Calculated properties

RPBE predicts that Si on Zr's site paired with one Zr vacancy in ZrSi2 (space group Cmcm) (remark: not checked against measurements) has a pairing energy for Zr vacancy and Si on Zr's site (isolated defects minus complex) of 0.02 eV.
rev-vdW-DF2 predicts that the Nb_Mo-V_S defect pair in a free-standing 2H-MoS2 monolayer (remark: not checked against measurements) has a pairing energy for neutral defects (isolated defects minus complex) of 0.15 eV.
r²SCAN predicts that Al on Au's site paired with one Au vacancy in AuAl (space group P21/m) (cell with β = 92°) (remark: not checked against measurements) has a pairing energy for Au vacancy and Al on Au's site (isolated defects minus complex) of 0.15 eV.
r2SCAN+rVV10 predicts that the V_W–Vac_S defect complex in free-standing monolayer 2H-WS2 (remark: not checked against measurements) has a pairing energy for neutral defects (isolated defects minus complex) of 0.12 eV.
PBEsol gives copper-on-aluminum-site plus aluminum monovacancy pair in copper dialuminide (space group I4/mcm, #140) (remark: not checked against measurements) a pairing energy for Al vacancy and Cu on Al's site (isolated defects minus complex) of 0.04 eV.
rev-vdW-DF2 gives the Co_W-V_Se defect pair in a free-standing 2H-WSe2 monolayer (remark: not checked against measurements) a pairing energy for neutral defects (isolated defects minus complex) of 1.47 eV.
HSE06 predicts that Ta on Zr's site beside an adatom of H in free-standing monolayer 1T-ZrS2 (remark: not checked against measurements) has a pairing energy for neutral defects (isolated defects minus complex) of 0.39 eV.
PBEsol predicts that Al on Sc's site paired with one Sc vacancy in ScAl (space group Pm-3m) (remark: not checked against measurements) has a pairing energy for Sc vacancy and Al on Sc's site (isolated defects minus complex) of 0.24 eV.
HSE06 predicts that germanium–nitrogen-vacancy complex, with germanium on the boron sublattice, in a free-standing hexagonal BN monolayer (remark: not checked against measurements) has a pairing energy for neutral defects (isolated defects minus complex) of 4.45 eV.
RPBE predicts that platinum-on-aluminum-site plus aluminum monovacancy pair in Pt2Al3 (space group P-3m1, #164) (remark: not checked against measurements; its lowest form is 2 × Al vacancy plus Pt interstitial) has a pairing energy for 2 × Al vacancy and Pt interstitial (isolated defects minus complex) of 0.63 eV.
r²SCAN predicts that V_Zr-V_Al divacancy in Zr3Al (space group Pm-3m, #221) (remark: not checked against measurements) has a pairing energy for Al vacancy and Zr vacancy (isolated defects minus complex) of 0.20 eV.
r²SCAN predicts that silicon-on-rhodium-site plus rhodium monovacancy pair in rhodium silicide (space group Pnma, #62) (remark: not checked against measurements) has a pairing energy for Rh vacancy and Si on Rh's site (isolated defects minus complex) of 0.54 eV.
RPBE gives Ca-Si divacancy in CaSi (space group Cmcm) (remark: not checked against measurements; uses lower magnetic states in which it wasn't relaxed) a pairing energy for Si vacancy and Ca vacancy (isolated defects minus complex) of 0.58 eV.
RPBE gives Ir di-vacancy in iridium (space group Fm-3m, #225) (remark: not checked against measurements) a pairing energy for 2 × Ir vacancy (isolated defects minus complex) of 0.02 eV.
r²SCAN gives aluminum-on-titanium-site plus titanium monovacancy pair in Al2Ti (space group Cmmm, #65) (with lattice parameters ordered a < b) (remark: not checked against measurements; uses lower magnetic states in which it wasn't relaxed) a pairing energy for Ti vacancy and Al on Ti's site (isolated defects minus complex) of 0.14 eV.
r²SCAN gives copper-on-aluminum-site plus aluminum monovacancy pair in Cu3Al (space group Pmmn, #59) (with lattice parameters ordered a < b) (remark: not checked against measurements; its lowest form is Cu vacancy plus 2 × Cu on Al's site) a pairing energy for Cu vacancy and 2 × Cu on Al's site (isolated defects minus complex) of 0.07 eV.